Computed values

According to rev-vdW-DF2, AlH3Br/Al3Ti(110) (Al-terminated) (remark: some starts fell apart, so it may be short-lived) has a shortest bond from adsorbate Al to surface Al of 2.58 Å, a shortest bond from adsorbate Al to surface Ti of 2.70 Å, a shortest bond from adsorbate H to surface Al of 1.77 Å, a shortest bond from adsorbate H to surface Ti of 1.86 Å, a Al-Br bond length within the adsorbate of 2.31 Å and a longest Al-H bond length within the adsorbate of 1.97 Å.

At the rev-vdW-DF2//r2SCAN+rVV10 level, the removal of one surface atom as CuBr(g) on initially bare Cu(111), after adsorbing 4.6 Br per nm² (0.66 nm² cell) (remark: not checked against measurements; an upper bound) shows a removal energy (at the easiest site found, with any ligands taken from the surface) of 4.05 eV.

At the PBE0-D3(BJ) level, the gas-phase reaction [Cd(NMe2)2]2 → 2 Cd(NMe2)2 (remark: not checked against measurements) shows a dissociation enthalpy at 298 K of 126.8 kJ/mol and a reaction entropy at 298 K and 1 bar of 190 J/(mol K).

According to r2SCAN ΔSCF on r2SCAN+rVV10 geometries, an N atom (in C8H21N2Si; bonded to 2 C and Si, and to Si of the surface; one of 2 alike) of reacted SiH2(NEt2)2 (split into C8H21N2Si (on Co and Si) and H (on Co)) on bare CoSi2(111), ending in a Si-Co-Si trilayer (coverage 0.91 per nm²) (remark: not checked against measurements; other products may be lower) has a core-level N 1s binding-energy shift (relative to N bonded to 2 C and Si in gaseous SiH2(NEt2)2, after adding the adsorbate-free surface's work function) of 1.09 eV, an initial-state part of the N 1s shift (relative to N bonded to 2 C and Si in gaseous SiH2(NEt2)2, after adding the adsorbate-free surface's work function) of 3.60 eV and a final-state (screening) part of the N 1s shift (relative to N bonded to 2 C and Si in gaseous SiH2(NEt2)2, after adding the adsorbate-free surface's work function) of -2.51 eV.

At the r2SCAN on HSE06 geometries level, a H–vacancy defect pair (H_i–V_Ga) in gallium nitride (GaN) (charge +1, spin 3/2, about Cs symmetry, nucleus: N with 3 Ga at 1.94 to 1.95 Å, with the most spin, mean of 3 alike) (remark: a state with opposed spins is lower; the ground state is unsure) shows a quadrupole coupling eQVzz/h of ¹⁴N of 4.18 MHz and a net spin on the atom (in its Voronoi cell) of 0.821 electrons.

At the ωB97M-V without VV10//ωB97X-D3(BJ) level, gaseous Ru(CO)2(N2) (name: dicarbonyl(dinitrogen)ruthenium) (remark: not checked against measurements) shows a mean static electronic polarizability of 13.4 Å³.

According to ωB97M-V//ωB97X-D3(BJ), gaseous InMe(dmae)⁺ (cation of: (2-dimethylaminoethoxo)(methyl)indium) has a ground-state spin multiplicity of 1.

According to PBE0-D3(BJ)//ωB97X-D3(BJ), the gas-phase dissociative electron attachment e⁻ + AlMe3(PH3) → AlMe2(PH3)⁻ + CH3 (remark: not checked against measurements) has a thermochemical threshold energy at 0 K of 2.82 eV.

At the r2SCAN-D4//ωB97X-D3(BJ) level, Ru(CO)3⁻ formation through loss of neutral N2 in DEA to gaseous Ru(CO)3(N2) (remark: not checked against measurements) shows a thermochemical threshold energy at 0 K of -1.00 eV.

According to DFT (r2SCAN), a Zn atom (bonded to 4 O; 2.56 Å from the defect) at an O vacancy holding two H (charge +2; as one H on metal and a hydroxyl; the missing O was bonded to 1 In, 1 Ga and 2 Zn; nearest metals In at 2.0 Å, Zn at 2.2 Å, Zn at 2.4 Å, Ga at 2.6 Å and Zn at 3.5 Å) in amorphous indium gallium zinc oxide with an atomic ratio of In:Ga:Zn = 1:1:2 (remark: not checked against measurements; a learned potential made the glass; includes a lasting rearrangement of the glass; without the cell's charged background, about 0.2 eV higher per unit of positive charge; with the core hole its sign may differ) has an initial-state Zn 1s binding-energy shift (relative to its element's mean in the defect-free film) of 0.38 eV and an initial-state Zn 1s binding-energy shift (relative to the same atom without the defect) of 0.37 eV.

At the hybrid DFT (HSE06) level, a substitutional Ru impurity at the Hf site (Ru_Hf) in baddeleyite-type hafnia (charge +2, spin 1, about C1 symmetry, nucleus: O with 1 Ru at 1.85 Å and 2 Hf at 2.25 to 2.26 Å, 1.85 Å from the atom with the most spin) shows a principal ¹⁷O hyperfine value (smallest in size) of -4.14 MHz, a principal ¹⁷O hyperfine value (middle in size) of 6.88 MHz, a principal ¹⁷O hyperfine value (largest in size) of -34.1 MHz and a core-polarization part of the isotropic ¹⁷O hyperfine coupling of 12.9 MHz.

According to rev-vdW-DF2, the reaction Ru(acac)2(CO)2* → Ru(CH3C(O)CHC(CH2)O)(acac)(CO)2* + H* on Ru(10-15) (acac: acetylacetonate) has a C-H distance in the transition state (breaking bond) of 1.43 Å, a magnitude of the transition state's imaginary frequency (rigid slab) of 847 cm-1, a net Bader charge on the adsorbate in the transition state of -1.53 e and a zero-point correction to the forward barrier of -0.14 eV.

At the DFT (r2SCAN) level, an O atom (bonded to 1 In and 2 Ga; to 2 In and 2 Ga without the defect; 3.16 Å from the defect) at an O vacancy holding two H (charge 0; as two H on metals; the missing O was bonded to 3 Ga; nearest metals Ga at 1.6 Å, Ga at 2.1 Å, Ga at 2.8 Å, Ga at 2.9 Å and Zn at 3.3 Å) in a-InGaZnO4 (cooling rate 3 K/ps) (remark: not checked against measurements; a learned potential made the glass; includes a lasting rearrangement of the glass; with the core hole its sign may differ) shows an initial-state O 1s binding-energy shift (relative to its element's mean in the defect-free film) of 0.40 eV and an initial-state O 1s binding-energy shift (relative to the same atom without the defect) of -0.32 eV.

At the optB88-vdW//rev-vdW-DF2 level, NH3 adsorbed on Si-terminated PtSi(011) (axes b < a < c) (remark: the same calculation in rev-vdW-DF2 missed its lab check) shows an adsorption energy (negative if bound) of -1.15 eV.

At the r2SCAN+rVV10 level, the reaction N-Zr(NMe2)3* + NH3 → N-Zr(NH2)(NMe2)2* + HNMe2 (co-reactant's ligand exchange; following N-H* + Zr(NMe2)4 → N-Zr(NMe2)3* + HNMe2; the grafted Zr is bonded to one NH and one NH2 of the surface) on β-Si3N4(0001) terminated with 6.0 NH2 and 6.0 NH groups per nm² (1.50 nm² surface cell) (remark: the saddle covers only part of the step) shows a lower bound on the transition state's imaginary frequency of 791 cm-1.

According to DFT (r2SCAN), oxygen interstitial in a-In2O3 (at a site where it rests at charge 0 as a peroxide ion, with O bonded to In at 2.23 Å, In at 2.31 Å, In at 2.49 Å, and O bonded to In at 2.16 Å, In at 2.43 Å, Fermi level at the conduction band minimum, against ½O2) (remark: a learned potential made the glass; not checked against measurements, and a related check on crystals missed; a single hole may be bound too weakly; one site in one model) has a formation energy (charge -1) of 0.81 eV.

According to harmonic transition-state theory on r2SCAN+rVV10//rev-vdW-DF2, CH3OH* → CH3* + OH* on Mo(110) (remark: the same calculation in rev-vdW-DF2 missed its lab check on barriers; a lower path, on which other bonds change too, may exist) has a log10 of the forward rate constant in s⁻¹ (200 °C) of 2.2, a log10 of the forward rate constant in s⁻¹ (300 °C) of 4.2, a log10 of the forward rate constant in s⁻¹ (400 °C) of 5.5, a log10 of the backward rate constant in s⁻¹ (300 °C, per site at unit coverages) of -14.9 and a log10 of the reaction probability per collision from the gas (300 °C) of -3.8.

At the ωB97M-V//ωB97X-D3(BJ) level, gaseous WO2Br⁻ (singlet, anion of: bromodioxotungsten) shows an electronic energy of the triplet relative to the singlet of 0.36 eV.

At the HSE06 on r2SCAN geometries level, SnO2 (P42/mnm) with Ge on 6.25% of the Sn sites (1.7×10²¹ cm⁻³) (periodic array of neutral dopants, at the undoped r2SCAN lattice, no spin-orbit coupling) (remark: not checked against measurements) shows a dopant scattering potential for electrons (rms matrix element times cell volume, between states 0.82 Å⁻¹ apart and 1.90 eV from the band edge) of 5 eV Å³.

At the harmonic transition-state theory on r2SCAN+rVV10//rev-vdW-DF2 level, SiBrI* dissociation to SiI* and Br* on C54-phase TiSi2(131) with mixed Si/Ti termination (indexed with a < b < c) (remark: the same calculation in rev-vdW-DF2 missed its lab check on barriers; a bond is so stretched that an adsorbate may be little more than its pieces; the barrier may be far too high, as the path may not begin at the reactant's lowest pose; the saddle is mainly another motion than the bond's breaking) shows a log10 of the forward rate constant in s⁻¹ (200 °C) of 2.1, a log10 of the forward rate constant in s⁻¹ (300 °C) of 3.9 and a log10 of the forward rate constant in s⁻¹ (400 °C) of 5.2.

According to ωB97M-V//ωB97X-D3(BJ), I atom elimination from MgClI upon gas-phase electron capture to leave the MgCl⁻ anion (remark: not checked against measurements) has a thermochemical threshold energy at 0 K of 1.76 eV.

At the scalar-relativistic LDA level, the K–W pair (neutral atoms, isolated) (lowest electronic state found, relative to the separated-atom limit) (remark: not checked against measurements) shows an interaction energy (0.7 Å apart) of 601.4 eV, an interaction energy (0.8 Å apart) of 361.4 eV and an interaction energy (0.9 Å apart) of 221.7 eV.

At the transition-state theory on HSE06-D3(BJ)//r2SCAN+rVV10 level, the reaction [C2H3O2]* + Ru(dmbd)(CO)3 → [C2H3O2]Ru(dmbd)(CO)2* + CO (Ru(dmbd)(CO)3 = tricarbonyl(2,3-dimethylbutadiene)ruthenium) at a full inhibitor layer of acetic acid (bound by AcOH + OH* → C2H3O2* + H2O; 3.4 per nm²), less one molecule per cell, on non-crystalline SiO2 with 4.1 surface OH groups per square nanometer (surface cell area 1.45 nm², p = 10 Pa) (remark: not checked against measurements; an unconfirmed saddle; one patch of a glass that a learned potential made; the slab has a lower form; with estimated vibrations) shows a log10 of the net rate per site in s⁻¹, ignoring competing reactions (150 °C) of -14.8, a log10 of the net rate per site in s⁻¹, ignoring competing reactions (250 °C) of -12.1 and a log10 of the net rate per site in s⁻¹, ignoring competing reactions (350 °C) of -10.3.

According to LAK on r2SCAN geometries, an In atom (bonded to 6 O; 2.38 Å from the defect) at an O vacancy holding two H (charge +2; as one H on metal and a hydroxyl; the missing O was bonded to 4 In; nearest metals In at 2.1 Å, In at 2.2 Å, In at 2.3 Å, In at 2.6 Å and In at 3.6 Å) in non-crystalline In-Ga oxide of metal composition In:Ga = 2:1 (remark: such values missed their lab check, which had only other elements; a learned potential made the glass; the sign means little, as η is near 1) has a quadrupole coupling C_Q of ¹¹⁵In of -127 MHz.

According to r2SCAN + Boltzmann transport with a constant mean free path, Al3 Pd5 (space group Pbam) (after r2SCAN structural relaxation, unit cell with c < a < b) (remark: this method missed its lab check) has an apparent carrier density from the size of the mean Hall coefficient at 295 K of 1.50 ×10²² cm⁻³ and a Hall mobility at 295 K per nm of mean free path of 2.38 cm²/(V s).

According to DFT (r2SCAN), an In atom (bonded to 5 O at 2.07 to 2.20 Å) in amorphous indium gallium zinc oxide with an atomic ratio of In:Ga:Zn = 5:1:6 (quenched, defect-free, sample ID 1) (remark: such values missed their lab check, which had only other elements; a learned potential made the glass) has a quadrupole coupling C_Q of ¹¹⁵In of 179 MHz and a field-gradient asymmetry η of 0.46.

At the rev-vdW-DF2 level, a single Ga-for-Ni substitution in the outermost atomic layer of the Ni-terminated (100) facet of δ-Ni2Si (axes chosen so that b < a < c) (remark: this method missed its lab check on pure metals) shows a segregation energy (from the like site 4.4 Å deep, negative if this site is favored) of -1.69 eV.

According to transition-state theory on r2SCAN+rVV10, the reaction HfCp(NMe2)3 → Hf(C5H5)(NMe2)2* + NMe2* (HfCp(NMe2)3 = (cyclopentadienyl)tris(dimethylamido)hafnium) on clean (110) surface of tungsten (surface cell area 1.13 nm², p = 10 Pa) (remark: this method missed its lab check on sticking probabilities; crowded by its periodic images; the adsorbed molecule has a nearly broken bond; the product can fall back, so it assumes a further step that takes 1 s; with estimated vibrations) has a log10 of the net rate per site in s⁻¹, ignoring competing reactions (150 °C) of -4.3, a log10 of the net rate per site in s⁻¹, ignoring competing reactions (250 °C) of -1.8, a log10 of the net rate per site in s⁻¹, ignoring competing reactions (350 °C) of -1.6 and a log10 of the net rate per site in s⁻¹, ignoring competing reactions (450 °C) of -1.7.

According to DFT (r2SCAN), 4H-SiC (P63mc) doped with bismuth to 1.3×10²¹ cm⁻³ (2.78% of the carbon sites) (ordered neutral h-site dopants, 4 Si neighbors, undoped-host lattice (r2SCAN), site sym. 3m, w/o SOC) (remark: not checked against measurements; another form is close in energy, and other methods may prefer it; the valence band edge is ill-defined) has a computed mean energy of the second-lowest majority-spin impurity band in the gap (above the valence band edge) of 0.63 eV, a computed bottom of the second-lowest majority-spin impurity band in the gap (above the valence band edge) of 0.25 eV, a computed top of the second-lowest majority-spin impurity band in the gap (above the valence band edge) of 0.920 eV, a filling of the second-lowest majority-spin impurity band in the gap of 100 %, a share on Bi of the second-lowest majority-spin impurity band in the gap of 30 % and a share on Bi's neighbors of the second-lowest majority-spin impurity band in the gap of 15 %.

At the transition-state theory on r2SCAN+rVV10 level, the reaction O-H* + Ru(EtCp)(dmpd) → O-Ru(dmpd)* + EtCpH (Ru(EtCp)(dmpd) = (2,4-dimethylpentadienyl)(ethylcyclopentadienyl)ruthenium) on non-crystalline Ta2O5 with 4.7 surface OH groups per square nanometer (surface cell area 1.27 nm², p = 10 Pa) (remark: this method missed its lab check on sticking probabilities; one patch of a glass that a learned potential made; the product can fall back, so it assumes a further step that takes 1 s; the saddle may be that of another motion; the slab has a lower form; with estimated vibrations) shows a log10 of the net rate per site in s⁻¹, ignoring competing reactions (150 °C) of -6.3, a log10 of the net rate per site in s⁻¹, ignoring competing reactions (250 °C) of -6.6, a log10 of the net rate per site in s⁻¹, ignoring competing reactions (350 °C) of -7.7 and a log10 of the net rate per site in s⁻¹, ignoring competing reactions (450 °C) of -8.2.

According to DD-PBE0 on HSE06 geometries, La on Hf's site in HfZrO4 (space group Pc) (polar orthorhombic phase, Hf and Zr in alternate (001) planes, charge +1, spin 1, about C1 symmetry, nucleus: Zr with 7 O at 2.03 to 2.28 Å, 7.62 Å from the atom with the most spin) (remark: a lower, rearranged state exists; the defect's images may have set the spin's place; the isotropic part is numerically unsure by about 3 MHz; the isotropic part lacks core polarization) has an isotropic ⁹¹Zr hyperfine coupling a of -6.94 MHz.

According to scalar-relativistic CCSD(T), an isolated pair of neutral K and Se atoms (lowest electronic state found, relative to the separate atoms) (remark: not checked against measurements) has an interaction energy (1.5 Å apart) of 16.71 eV, an interaction energy (1.6 Å apart) of 11.70 eV, an interaction energy (1.8 Å apart) of 5.066 eV, an interaction energy (2 Å apart) of 1.401 eV, an interaction energy (2.2 Å apart) of -0.565 eV and an interaction energy (2.4 Å apart) of -1.548 eV.